Sc2InS4 (I41/amd), Se substituting for S, 1 in 16; r2SCAN; density of states within about 0.4 eV of the Fermi level: 0.384 states/eV per atom